With DFT (r2SCAN), we obtain for SrCa3Rh8 in R3m a states at the Fermi level per eV per atom of its element (Sr 4d) of 0.14, a states at the Fermi level per eV per atom of its element (Ca 3d) of 0.10 and a states at the Fermi level per eV per atom of its element (Rh 4d) of 1.03.